compound, space group, system, functional, remark, result
cubic HfIr3, Pm-3m, after r2SCAN structural relaxation, PBEsol + Boltzmann transport with a constant mean free path, the same calculation in r2SCAN missed its lab check, Hall carrier concentration n_H at 295 K (from the magnitude of the mean R_H) 3.71 ×10²² cm⁻³; μ_H(295 K) per nm of mean free path 2.12 cm² V⁻¹ s⁻¹
cubic LiTl, Pm-3m, after r2SCAN structural relaxation, r²SCAN + Boltzmann transport with a constant mean free path, "this method missed its lab check; the bands' parts of the mean Hall coefficient nearly cancel, so unequal scattering could change even its sign", Hall carrier concentration n_H at 295 K (from the magnitude of the mean R_H) 56.4 ×10²² cm⁻³; μ_H(295 K) per nm of mean free path 0.128 cm² V⁻¹ s⁻¹
orthorhombic Li4Ba3Bi4, Immm, r2SCAN-optimized geometry with lattice parameters a < b < c, HSE06 + Boltzmann transport with a constant mean free path, "the same calculation in r2SCAN missed its lab check; without dispersion, so weakly bound layers or chains may lie too far apart; its Fermi surface is small, so slight doping could change this greatly; so anisotropic that a polycrystal's value can lie far from the mean; numerically unsure, as it hardly conducts in one direction", Hall carrier concentration n_H at 295 K (from the magnitude of the mean R_H) 0.0479 ×10²² cm⁻³
Li4Sr3Sb4, Immm, "r2SCAN structure, axes a < b < c", r²SCAN + Boltzmann transport with a constant mean free path, "this method missed its lab check; without dispersion, so weakly bound layers or chains may lie too far apart; its Fermi surface is small, so slight doping could change this greatly; so anisotropic that a polycrystal's value can lie far from the mean", Hall carrier concentration n_H at 295 K (from the magnitude of the mean R_H) 0.0693 ×10²² cm⁻³; μ_H(295 K) per nm of mean free path 5.03 cm² V⁻¹ s⁻¹
LuTl3, Pm-3m, r2SCAN structure, LAK + Boltzmann transport with a constant mean free path, the same calculation in r2SCAN missed its lab check, Hall carrier concentration n_H at 295 K (from the magnitude of the mean R_H) 58.5 ×10²² cm⁻³; μ_H(295 K) per nm of mean free path 0.100 cm² V⁻¹ s⁻¹
monoclinic RhZn13, C2/m, "r²SCAN geometry, cell setting with c < b < a", HSE06 + Boltzmann transport with a constant mean free path, the same calculation in r2SCAN missed its lab check, Hall carrier concentration n_H at 295 K (from the magnitude of the mean R_H) 6.67 ×10²² cm⁻³; μ_H(295 K) per nm of mean free path 0.585 cm² V⁻¹ s⁻¹
hexagonal ZrP, P6_3/mmc, after r2SCAN structural relaxation, HSE06 + Boltzmann transport with a constant mean free path, the same calculation in r2SCAN missed its lab check, Hall carrier concentration n_H at 295 K (from the magnitude of the mean R_H) 0.571 ×10²² cm⁻³; μ_H(295 K) per nm of mean free path 4.18 cm² V⁻¹ s⁻¹
tetragonal Y2Ni2In, P4/mbm, after r2SCAN structural relaxation, LAK + Boltzmann transport with a constant mean free path, the same calculation in r2SCAN missed its lab check, Hall carrier concentration n_H at 295 K (from the magnitude of the mean R_H) 12.7 ×10²² cm⁻³; μ_H(295 K) per nm of mean free path 0.314 cm² V⁻¹ s⁻¹
half-Heusler MgNiBi, -, after r2SCAN structural relaxation, r²SCAN + Boltzmann transport with a constant mean free path, this method missed its lab check, Hall carrier concentration n_H at 295 K (from the magnitude of the mean R_H) 2.96 ×10²² cm⁻³; μ_H(295 K) per nm of mean free path 1.88 cm² V⁻¹ s⁻¹
tetragonal Lu2Pd2Pb, P4/mbm, after r2SCAN structural relaxation, PBEsol + Boltzmann transport with a constant mean free path, the same calculation in r2SCAN missed its lab check, Hall carrier concentration n_H at 295 K (from the magnitude of the mean R_H) 16.7 ×10²² cm⁻³; μ_H(295 K) per nm of mean free path 0.263 cm² V⁻¹ s⁻¹
Re2N, P63/mmc, r2SCAN structure, r²SCAN + Boltzmann transport with a constant mean free path, this method missed its lab check, Hall carrier concentration n_H at 295 K (from the magnitude of the mean R_H) 3.95 ×10²² cm⁻³; μ_H(295 K) per nm of mean free path 1.44 cm² V⁻¹ s⁻¹
tetragonal La2Pd2In, P4/mbm, after r2SCAN structural relaxation, HSE06 + Boltzmann transport with a constant mean free path, the same calculation in r2SCAN missed its lab check; the mean Hall coefficient's sign depends on the scattering that is assumed, Hall carrier concentration n_H at 295 K (from the magnitude of the mean R_H) 2.93 ×10²² cm⁻³; μ_H(295 K) per nm of mean free path 1.09 cm² V⁻¹ s⁻¹
cubic Li2AuBi, F-43m, after r2SCAN structural relaxation, PBEsol + Boltzmann transport with a constant mean free path, the same calculation in r2SCAN missed its lab check; the lattice has imaginary phonons at 295 K in one or more functionals, Hall carrier concentration n_H at 295 K (from the magnitude of the mean R_H) 1.25 ×10²² cm⁻³; μ_H(295 K) per nm of mean free path 1.47 cm² V⁻¹ s⁻¹
cubic Ba4Bi3, I-43d, after r2SCAN structural relaxation, r²SCAN + Boltzmann transport with a constant mean free path, "this method missed its lab check; without dispersion, so weakly bound layers or chains may lie too far apart", Hall carrier concentration n_H at 295 K (from the magnitude of the mean R_H) 0.426 ×10²² cm⁻³; μ_H(295 K) per nm of mean free path 3.27 cm² V⁻¹ s⁻¹
rhombohedral Ca2Pd3Ge, R-3m, after r2SCAN structural relaxation, HSE06 + Boltzmann transport with a constant mean free path, the same calculation in r2SCAN missed its lab check, Hall carrier concentration n_H at 295 K (from the magnitude of the mean R_H) 12.5 ×10²² cm⁻³; μ_H(295 K) per nm of mean free path 0.189 cm² V⁻¹ s⁻¹
cubic Nb3Al2C, P4_132, after r2SCAN structural relaxation, PBEsol + Boltzmann transport with a constant mean free path, the same calculation in r2SCAN missed its lab check, Hall carrier concentration n_H at 295 K (from the magnitude of the mean R_H) 0.435 ×10²² cm⁻³; μ_H(295 K) per nm of mean free path 3.93 cm² V⁻¹ s⁻¹
tetragonal MgPt5As, P4/mmm, after r2SCAN structural relaxation, LAK + Boltzmann transport with a constant mean free path, the same calculation in r2SCAN missed its lab check, Hall carrier concentration n_H at 295 K (from the magnitude of the mean R_H) 1.49 ×10²² cm⁻³; μ_H(295 K) per nm of mean free path 2.53 cm² V⁻¹ s⁻¹
Mg3Au, P63/mmc, r2SCAN structure, PBEsol + Boltzmann transport with a constant mean free path, the same calculation in r2SCAN missed its lab check, Hall carrier concentration n_H at 295 K (from the magnitude of the mean R_H) 2.67 ×10²² cm⁻³; μ_H(295 K) per nm of mean free path 1.63 cm² V⁻¹ s⁻¹
orthorhombic Pt5Ga3, Cmmm, "at the r2SCAN equilibrium geometry, lattice constants ordered c < a < b", LAK + Boltzmann transport with a constant mean free path, the same calculation in r2SCAN missed its lab check; the lattice has imaginary phonons at 295 K in one or more functionals; so anisotropic that a polycrystal's value can lie far from the mean, Hall carrier concentration n_H at 295 K (from the magnitude of the mean R_H) 2.10 ×10²² cm⁻³; μ_H(295 K) per nm of mean free path 2.04 cm² V⁻¹ s⁻¹
orthorhombic MoPt2, Immm, r2SCAN-optimized geometry with lattice parameters a < b < c, HSE06 + Boltzmann transport with a constant mean free path, the same calculation in r2SCAN missed its lab check; the lattice has imaginary phonons at 295 K in one or more functionals; so anisotropic that a polycrystal's value can lie far from the mean, Hall carrier concentration n_H at 295 K (from the magnitude of the mean R_H) 6.66 ×10²² cm⁻³; μ_H(295 K) per nm of mean free path 1.09 cm² V⁻¹ s⁻¹
NaCu4S4, P-3m1, r2SCAN structure, r²SCAN + Boltzmann transport with a constant mean free path, "this method missed its lab check; so anisotropic that a polycrystal's value can lie far from the mean; numerically unsure, as it hardly conducts in one direction", Hall carrier concentration n_H at 295 K (from the magnitude of the mean R_H) 0.799 ×10²² cm⁻³
orthorhombic Ca2Rh5B4, Fmmm, r2SCAN-optimized geometry with lattice parameters a < b < c, HSE06 + Boltzmann transport with a constant mean free path, the same calculation in r2SCAN missed its lab check, Hall carrier concentration n_H at 295 K (from the magnitude of the mean R_H) 1.39 ×10²² cm⁻³; μ_H(295 K) per nm of mean free path 2.35 cm² V⁻¹ s⁻¹
monoclinic Ba3Ge2N2, P2_1/m, r2SCAN-optimized geometry with lattice parameters b < a < c, r²SCAN + Boltzmann transport with a constant mean free path, "this method missed its lab check; without dispersion, so weakly bound layers or chains may lie too far apart; so anisotropic that a polycrystal's value can lie far from the mean; numerically unsure, as it hardly conducts in one direction", Hall carrier concentration n_H at 295 K (from the magnitude of the mean R_H) 0.989 ×10²² cm⁻³
orthorhombic Ca3Au, Pnma, "at the r2SCAN equilibrium geometry, lattice constants ordered c < a < b", LAK + Boltzmann transport with a constant mean free path, the same calculation in r2SCAN missed its lab check, Hall carrier concentration n_H at 295 K (from the magnitude of the mean R_H) 4.33 ×10²² cm⁻³; μ_H(295 K) per nm of mean free path 0.671 cm² V⁻¹ s⁻¹
rhombohedral Ti8C5, R-3m, after r2SCAN structural relaxation, r²SCAN + Boltzmann transport with a constant mean free path, "this method missed its lab check; the bands' parts of the mean Hall coefficient nearly cancel, so unequal scattering could change even its sign", Hall carrier concentration n_H at 295 K (from the magnitude of the mean R_H) 1.77 ×10²² cm⁻³; μ_H(295 K) per nm of mean free path 1.08 cm² V⁻¹ s⁻¹
cubic LaRhSi, P2_13, after r2SCAN structural relaxation, PBEsol + Boltzmann transport with a constant mean free path, the same calculation in r2SCAN missed its lab check, Hall carrier concentration n_H at 295 K (from the magnitude of the mean R_H) 0.582 ×10²² cm⁻³; μ_H(295 K) per nm of mean free path 2.80 cm² V⁻¹ s⁻¹
Na3Hg2, P42/mnm, r2SCAN structure, PBEsol + Boltzmann transport with a constant mean free path, the same calculation in r2SCAN missed its lab check; so anisotropic that a polycrystal's value can lie far from the mean, Hall carrier concentration n_H at 295 K (from the magnitude of the mean R_H) 1.58 ×10²² cm⁻³; μ_H(295 K) per nm of mean free path 1.51 cm² V⁻¹ s⁻¹
tetragonal NiRhAs, P4/nmm, after r2SCAN structural relaxation, PBEsol + Boltzmann transport with a constant mean free path, the same calculation in r2SCAN missed its lab check, Hall carrier concentration n_H at 295 K (from the magnitude of the mean R_H) 2.70 ×10²² cm⁻³; μ_H(295 K) per nm of mean free path 0.796 cm² V⁻¹ s⁻¹
YOsB2, Pnma, "r2SCAN structure, axes b < a < c", r²SCAN + Boltzmann transport with a constant mean free path, "this method missed its lab check; the bands' parts of the mean Hall coefficient nearly cancel, so unequal scattering could change even its sign", Hall carrier concentration n_H at 295 K (from the magnitude of the mean R_H) 4.34 ×10²² cm⁻³; μ_H(295 K) per nm of mean free path 0.443 cm² V⁻¹ s⁻¹
hexagonal BaSn5, P6/mmm, after r2SCAN structural relaxation, HSE06 + Boltzmann transport with a constant mean free path, the same calculation in r2SCAN missed its lab check; so anisotropic that a polycrystal's value can lie far from the mean, Hall carrier concentration n_H at 295 K (from the magnitude of the mean R_H) 9.56 ×10²² cm⁻³; μ_H(295 K) per nm of mean free path 0.504 cm² V⁻¹ s⁻¹
hexagonal WRh3, P6_3/mmc, after r2SCAN structural relaxation, r²SCAN + spin-orbit coupling + Boltzmann transport with a constant mean free path, the same calculation in r2SCAN missed its lab check, Hall carrier concentration n_H at 295 K (from the magnitude of the mean R_H) 4.85 ×10²² cm⁻³; μ_H(295 K) per nm of mean free path 1.23 cm² V⁻¹ s⁻¹
orthorhombic IrIn3, Pnma, "at the r2SCAN equilibrium geometry, lattice constants ordered c < a < b", HSE06 + Boltzmann transport with a constant mean free path, the same calculation in r2SCAN missed its lab check, Hall carrier concentration n_H at 295 K (from the magnitude of the mean R_H) 2.97 ×10²² cm⁻³; μ_H(295 K) per nm of mean free path 0.946 cm² V⁻¹ s⁻¹